First-principles data

We ran r²SCAN on RbU₂Se₆ [No. 71] and found that its formation energy from the elements is -1.40 eV/atom.
When LaPtCd2 [Cmcm] is calculated with r²SCAN, the formation energy from the elements is -0.76 eV/atom.
We ran HSE on Cs2TlInF6 [Fm-3m] and found that its formation energy from the elements is -2.62 eV/atom.
We ran GGA-PBEsol on BaZnS2 [Pnma] and found that its formation energy from the elements is -1.47 eV/atom.
We ran r2SCAN+rVV10 on hexagonal RbMnCl₃ and found that its formation energy from the elements is -1.98 eV/atom. Experiment gives it a formation enthalpy of -224.7 kcal/mol (hexagonal, hexagonal BaTiO3 type, 298 K, solution calorimetry).
When CsNiCl₃ [No. 194] is calculated with r²SCAN, the formation energy from the elements is -1.62 eV/atom.
We ran rev-vdW-DF2 on PtSnBr₆ [No. 1] and found that its formation energy from the elements is -0.46 eV/atom.
When Sc₂IrAuSb₂ [No. 122] is calculated with GGA-PBE, the formation energy from the elements is -0.87 eV/atom.
We ran r²SCAN on Th₂IrGe₄ [No. 38] and found that its formation energy from the elements is -0.73 eV/atom.
When Cs₂CuAuSe₆ [No. 5] is calculated with r²SCAN, the formation energy from the elements is -0.56 eV/atom.
When V₂RuOs [No. 225] is calculated with r²SCAN, the formation energy from the elements is -0.33 eV/atom.
When NaNi₂O₄ [No. 166] is calculated with r2SCAN+rVV10, the formation energy from the elements is -1.28 eV/atom.
We ran r²SCAN on LiMnAlAs2 [P-4m2] and found that its formation energy from the elements is -0.60 eV/atom.
When CsSmMgTe3 [Cmcm] is calculated with GGA-PBE, the formation energy from the elements is -1.25 eV/atom.
We ran r²SCAN on TaNbN2 [I-4] and found that its formation energy from the elements is -1.11 eV/atom.
When Rb2LiCrI6 [P-3m1] is calculated with r2SCAN+rVV10, the formation energy from the elements is -1.21 eV/atom.
We ran r²SCAN on Ba₅CoMn₃O₁₁ [No. 160] and found that its formation energy from the elements is -2.40 eV/atom.
When stishovite (SiO₂) [No. 136] is calculated with GGA-PBE, the formation energy from the elements is -2.59 eV/atom. In the lab, it shows a formation enthalpy of -874.4 kJ/mol (stishovite, 298 K).
When CaMg₂Sb₂ [No. 164] is calculated with r2SCANh, the formation energy from the elements is -0.93 eV/atom.
We ran r²SCAN on CuNi(OH)₂F₂ [No. 43] and found that its formation energy from the elements is -1.43 eV/atom.
When TlBiO₂ [No. 13] is calculated with r2SCAN+rVV10, the formation energy from the elements is -1.08 eV/atom.
When MnSb₂S₄ [No. 11] is calculated with r2SCAN+rVV10, the formation energy from the elements is -0.46 eV/atom.
We ran GGA-PBE on Cu2MnAl Heusler alloy [Fm-3m] and found that its formation energy from the elements is -0.12 eV/atom.
When LiCr₃O₈ [No. 58] is calculated with r2SCAN+U+rVV10, the formation energy from the elements is -1.90 eV/atom.